With PBEsol on HSE06 geometries, we obtain for the germanium–vacancy pair in silicon (Si) (charge +1, spin 1/2, about Cs symmetry, nucleus: Si with 4 Si at 2.35 to 2.36 Å, 3.84 Å from the atom with the most spin, mean of 2 alike) (remark: sensitive to the k-mesh) a net spin on the atom (in its Voronoi cell) of 0.033 electrons.